First-principles data

Formula; Space group; Case; Functional; Remark; Result
RuIr2TaSi2; I4mm; -; LDA; doubtful: it includes the strain energy of another functional's geometry; enthalpy of formation -0.69 eV per atom
SrPo; Fm-3m; (001) surface, 10.1 Å film; GGA-PBEsol; -; surface energy per unit area 0.31 J/m²
Al3AuNi4; P4/mmm; Ni_Al^{×} center (site 3 of 3), 32-atom cell; GGA-PBEsol; doubtful: the average over energy may be far from the value at the Fermi level itself, and can even change the other way; N(E) within ~0.4 eV of E_F 0.548 states/eV per atom
GaNa2I3; Immm; Br_I center (site 2 of 2), 1 in 27; HSE06; -; "calculated largest eigenvalue gap in the neighborhood of the Fermi level 3.276 eV; calculated occupied-unoccupied gap 3.276 eV"
RuB2; -; (100) film, about 10 Å thick, with Co for the outermost Ru; HSE06; -; calculated E_g 0.00 eV
VPtS4; C2/m; neutral S-on-Pt antisite, 36-atom cell; HSE06+D3(BJ); -; "N(E) within ~0.4 eV of E_F 0.078 states/eV per atom; spin polarisation near the Fermi level 59.50 %; total spin moment per cell 6 Bohr magnetons; maximum atom-resolved spin moment 1.485 Bohr magnetons"
Hg2Cd2SSe3; P3m1; v_S^{×} center, 32-atom cell, from the pure elements; r²SCAN; -; E_f 1.60 eV
WTi2B2 (100) surface; P4/mbm; 12.0 Å film; TM; -; work function Φ 3.98 eV